Crystal	Space group	Case	experiment	Method	Remark	Result
PtSeTe	P3m1	freestanding sheet, 2 layers	-	DFT (LDA)	doubtful	work function 4.23 eV
In<sub>2</sub>Ni	I4/mcm	-	-	SevenNet-l3i5 (machine-learned potential)	-	c<sub>44</sub> 18.07 GPa; Hill-averaged Poisson ratio 0.372; longitudinal sound velocity v<sub>l</sub> (polycrystalline) 3.619 km/s; polycrystalline shear wave velocity 1.632 km/s; θ<sub>D</sub>^el 206.5 K
ScGaAlN3	P3m1	(11-20) surface, 6.4 Å film	-	HSE03	-	calculated energy gap 2.79 eV
MoW3Te8	-	sheet	-	DFT-PBEsol	doubtful: the cell and its end members may not have kept one structure	mixing energy relative to isostructural MoTe<sub>2</sub> and WTe<sub>2</sub> sheets -0.833 meV per atom
GeBiSbTe4	R3m	2D sheet, 1 layer	-	r²SCAN+rVV10	-	energy of cleavage 0.32 J m⁻²
LaYO3	P3m1	(11-20) surface, 7.6 Å film	-	HSE06@PBE	-	calculated minimum direct band gap 4.528 eV
CGe<sub>5</sub>Si<sub>3</sub>Sn<sub>3</sub>	P3m1	-	-	rev-vdW-DF2	-	unit-cell parameter a 4.007 angstrom; cell length c 19.79 angstrom
(001) NaCl-type hafnium carbide surface	-	18.4 Å film	HfC (phase not stated): mean surface energy = 2.13 J/m² (1723 K, multiphase equilibrium)	PET-OMAD-S (machine-learned potential)	-	E<sub>surf</sub> 1.91 J m⁻²
Re2Mo2S5Se3	Pm	-	-	PBE+D3(BJ)	-	density 7.440 g/cm^3; average nearest-neighbour interatomic distance 2.419 angstrom; unit-cell parameter a 5.493 angstrom; b-axis lattice constant 3.154 angstrom; cell length c 12.38 angstrom; lattice angle β of the conventional cell 90.27 degrees
vacancy-ordered double perovskite cesium tellurium bromide	-	-	-	DFT-r2SCAN	-	harmonic average of the effective mass of holes over crystal directions 1.509 m0
MgTi	Pm-3m	-	-	DFT-r2SCAN	-	density of states N(E) averaged over approximately E<sub>F</sub> ± 0.2 eV 0.757 states/eV per atom; ⟨v<sub>F</sub>⟩ 2.309 10⁵ m/s
(110) AlCo<sub>2</sub>Ta surface	P4/mmm	9.8 Å film	-	DFT-PBEsol	-	work function 4.64 eV